Crystal	Space group	Method	Computed excess of the least direct gap over the band gap, by the optimally tuned hybrid [eV]
BaGe6N8	Imm2	an optimally tuned hybrid (PBE-based, with a spin-orbit correction)	0.36
BF2GaO3Sr	No. 190	an optimally tuned hybrid (PBE-based, with a spin-orbit correction)	0.23